Ti2RuRh (Fm-3m), neutral H interstitial, 32-atom cell, from the pure elements | MACE-MPA-0 (machine-learned potential) | E_form: 0.15 eV
Sn₂ScLa₃Sr₂O₁₂ (R3) | hybrid DFT (HSE06) | formation energy per atom: -2.94 eV per atom
MgLiBN₂(100) slab (I4̄m2), 15.1 Å thick film | DFT (LDA) | ionization potential (IP): 5.08 eV
YbNi₄Cd intermetallic (F4̄3m), Cu_Ni, 1/16 substitution | mBEEF (remark: 4f moments left out) | density of states within about 0.4 eV of the Fermi energy: 0.786 states/eV per atom | spin polarization ratio near the Fermi energy: -38.10 % | largest local spin magnetic moment μ_spin: 0.442 μB